interstitial In in the amorphous film of an a-Ti0.50Si0.50/Si contact (site 1, 4 Ti and 6 Si neighbors, sample 3) / a tunnelling model on r2SCAN (VASP, relaxed, spin orbit: False) / log10 of the specific contact resistivity in Ω·cm²: -8.40